DFT results

Calculations on EuF2 (space group P4/nmm) with r²SCAN (remark: the magnetic order is undecided) yield a largest site-resolved magnetic moment of 6.74 μ_B, a magnetization of 1.83 T and a magnetic energy difference ΔE = E_other − E_FM (lowest-energy other order) of 0.0 meV per magnetic atom.